- rhombohedral Ca$_2$Rh$_3$Zn in R$\bar{3}$m: vdW-DF3-opt2 D(E) averaged from about 0.4 eV below to about 0.4 eV above E$_F$ 0.878 states/eV per atom
- cubic Ca$_3$Ir$_4$Ge$_4$ in I$\bar{4}$3m, neutral B in an interstitial position (B$_{\mathrm{i}}$), 33-atom cell: SG4 D(E) averaged from about 0.4 eV below to about 0.4 eV above E$_F$ 0.340 states/eV per atom
- rhombohedral CuSn$_2$SeS$_3$ in R$\bar{3}$m, neutral S vacancy (VS), 28-atom cell: LDA D(E) averaged from about 0.4 eV below to about 0.4 eV above E$_F$ 0.285 states/eV per atom
- trigonal ZrMoCN in P3: TPSS D(E) averaged from about 0.4 eV below to about 0.4 eV above E$_F$ 0.463 states/eV per atom
- monoclinic TiMo$_3$S$_7$Se in Pm, neutral S vacancy (VS) (site 4 of 7), 24-atom cell: r2SCAN D(E) averaged from about 0.4 eV below to about 0.4 eV above E$_F$ 0.168 states/eV per atom
- orthorhombic Ba$_4$Pd$_3$Cu in Pmm2, Li-on-Pd substitution (LiPd) (site 1 of 3), 1 in 12: HSE06 D(E) averaged from about 0.4 eV below to about 0.4 eV above E$_F$ 0.452 states/eV per atom
- fluorite-type AuAl$_2$: rSCAN D(E) averaged from about 0.4 eV below to about 0.4 eV above E$_F$ 0.288 states/eV per atom
- hexagonal HfZrTiN$_3$ in P$\bar{6}$m2, Ta-on-Hf substitution (TaHf) (site 1 of 2), 1 in 8: HSE06 D(E) averaged from about 0.4 eV below to about 0.4 eV above E$_F$ 0.219 states/eV per atom
- Zr2NbMoS8 in Imm2, neutral S vacancy (site 4 of 4), 24-atom cell: r2SCAN+SOC D(E) averaged from about 0.4 eV below to about 0.4 eV above E$_F$ 0.409 states/eV per atom
- cubic V$_7$Co in Im$\bar{3}$m, Ti-on-vanadium substitution (Ti$_{\mathrm{V}}$) (next to 8 V), 1 in 28: PBEsol D(E) averaged from about 0.4 eV below to about 0.4 eV above E$_F$ 1.329 states/eV per atom
- D019 Ti3Sn in P63/mmc: HSEsol D(E) averaged from about 0.4 eV below to about 0.4 eV above E$_F$ 0.753 states/eV per atom
- tetragonal Ta$_3$Si$_2$ in P4/mbm: r2SCAN D(E) averaged from about 0.4 eV below to about 0.4 eV above E$_F$ 0.491 states/eV per atom
- monoclinic Sr$_3$CaAl$_8$ in Cm, Eu-on-Sr substitution (EuSr) (next to 12 Al, 1 Ca and 3 Sr), 1 in 9: PBEsol D(E) averaged from about 0.4 eV below to about 0.4 eV above E$_F$ 0.641 states/eV per atom, spin polarisation in the vicinity of the Fermi level 22.01 %, net spin magnetic moment per cell 7.076 Bohr magnetons, largest atomic spin magnetic moment 6.820 Bohr magnetons
- orthorhombic AgInSbS$_4$ in Imma, P-on-S substitution (PS) (next to 1 Ag, 1 In and 2 Sb), 1 in 16: HSEsol (remark: doubtful: the cells may differ in a second way, such as a distortion that only some of them made, so their differences needn't come from the stated change) D(E) averaged from about 0.4 eV below to about 0.4 eV above E$_F$ 0.163 states/eV per atom
- CaCu2Al in P63/mmc: HSE06 (remark: doubtful) D(E) averaged from about 0.4 eV below to about 0.4 eV above E$_F$ 0.388 states/eV per atom
- rhombohedral La$_2$PTe in R$\bar{3}$m, S-on-Te substitution (STe), 1 in 7: r2SCAN+SOC D(E) averaged from about 0.4 eV below to about 0.4 eV above E$_F$ 0.411 states/eV per atom
- trigonal Cu$_2$GeSe$_3$ in P31m, neutral Cu vacancy (VCu) (site 2 of 2), 36-atom cell: HSE06 D(E) averaged from about 0.4 eV below to about 0.4 eV above E$_F$ 0.222 states/eV per atom
- tetragonal YPt$_5$As in P4/mmm, neutral Pt vacancy (VPt) (10-fold site), 28-atom cell: PBEsol D(E) averaged from about 0.4 eV below to about 0.4 eV above E$_F$ 0.287 states/eV per atom
- orthorhombic Ba$_2$CuSi$_3$ in Fmmm: r2SCAN+rVV10 D(E) averaged from about 0.4 eV below to about 0.4 eV above E$_F$ 0.322 states/eV per atom
- SrAg5Al7 in Imm2, Pd substituting for Ag (12-fold site), 20% Pd: PBEsol D(E) averaged from about 0.4 eV below to about 0.4 eV above E$_F$ 0.301 states/eV per atom
- hexagonal YNi$_3$AlB in P6/mmm, neutral Y vacancy (VY) (next to 6 Al, 12 Ni and 2 Y), 36-atom cell: PBEsol D(E) averaged from about 0.4 eV below to about 0.4 eV above E$_F$ 0.519 states/eV per atom
- CaPtSb in Pnma, Si substituting for Sb, 1 in 8: vdW-DF D(E) averaged from about 0.4 eV below to about 0.4 eV above E$_F$ 0.394 states/eV per atom
- Fe6B2Si in Immm, neutral Fe vacancy (3-fold site), 36-atom cell: LDA D(E) averaged from about 0.4 eV below to about 0.4 eV above E$_F$ 1.069 states/eV per atom, spin polarisation in the vicinity of the Fermi level -12.00 %, net spin magnetic moment per cell 28.8 Bohr magnetons, largest atomic spin magnetic moment 1.665 Bohr magnetons
- tetragonal Mg$_5$Rh$_4$Bi in P4/mmm, Ni-on-Rh substitution (NiRh) (14-fold site), 1 in 16: PBEsol D(E) averaged from about 0.4 eV below to about 0.4 eV above E$_F$ 0.543 states/eV per atom